DFT results

According to r2SCAN+U, KCdCrF₆ (P-31c) has a conduction-band effective mass of 1.70 m_0.

According to HSE06, C8H12CuN18O6 (P-1) has a calculated VBM–CBM gap of 4.08 eV.